InS [Pnnm], carriers: holes, level: amset-hse06, length: 16, thickness: 5, oxide: 1, gates: 2, supply: 0.7, off: -8 / DEVSIM, from AMSET on HSE06's bands / on-current of the p-type transistor 782 μA/μm